We ran PET-OMAD-S (machine-learned potential) on Ti3AlN4 in Pm-3m and found that its formation energy is -1.73 eV atom⁻¹.
When Pd7Cd in Fm-3m (under uniaxial strain of -2.4% in the [110] direction) is calculated with r2SCAN+D3(BJ), the average DOS within approximately ±0.2 eV of the Fermi level is 1.306 states/eV per atom, the elastic strain energy is 4.581 meV/atom and the axial stress under uniaxial loading (tensile positive) is -4.416 GPa.
We ran r²SCAN on Na2InBi in Cmcm and found that its softest optical mode frequency at q = 0 (negative if unstable) is -32.35 cm-1.
When Rb2AuCuS2 in C2/m is calculated with r²SCAN, the calculated energy band gap is 1.69 eV.
We ran r²SCAN on RbNaMgO2 in C2/c (under an applied pressure of 10 GPa) and found that its calculated direct band gap is 4.224 eV.
When Mg2CoAg in P4/mmm is calculated with PBEsol+DMFT, the largest paramagnetic-state d-shell local moment at long times is 0.376 μB, the largest equal-time local magnetic moment of any d shell is 1.334 μB and the mass enhancement m*/m is 1.698.
When BaSr5O2S4 in Cm is calculated with HSE06, the highest zone-center phonon frequency of the computed cell is 337.3 cm-1 and the ΔE_mix vs. P-3m1 Ba3OS2 and P-3m1 Sr3OS2 is 2.600 meV/atom.
When NaGaSnS4 in I-4 is calculated with PET-OMAD-S (machine-learned potential), the C44 is 8.99 GPa, the isotropic Poisson ratio (VRH) is 0.336, the longitudinal acoustic velocity (polycrystalline average) is 3.081 km s⁻¹, the isotropic aggregate VS is 1.532 km s⁻¹ and the Debye temperature from elastic constants is 173.6 K.
When PdCd in Pnma is calculated with r²SCAN, the a is 5.137 Å, the lattice constant b is 4.682 Å, the unit-cell parameter c is 5.663 Å, the density is 10.67 g/cm3 and the mean NN distance is 2.812 Å.
When BeTe in P42/mnm is calculated with SevenNet-0 (machine-learned potential), the formation energy is -0.37 eV atom⁻¹.
We ran r²SCAN on LiICl2 in P63/mmc and found that its softest optical mode frequency at q = 0 (negative if unstable) is -31.21 cm-1.
In experiments on unstrained Co2FeSi (Fm-3m), the saturation moment per atom is 1.49 μB (at 4.2 or 5 K). When Co2FeSi in Fm-3m (under uniaxial strain of -2.4% in the [001] direction) is calculated with r2SCAN+SOC, the net spin moment is 1.49 Bohr magnetons per atom.